Simulation summary

[hybrid DFT (HSE06)] eulytine-type BGO, Ti-for-Bi substitution, 1 in 8: computed widest gap near the Fermi level = 2.967 eV, computed gap between filled and empty levels = 2.967 eV, net spin moment of the cell = 1 μB, largest spin moment on one atom = 0.716 μB [observed: undoped Bi4Ge3O12 (eulytite, I-43d): band gap 4.1 eV (298 K, approximate)]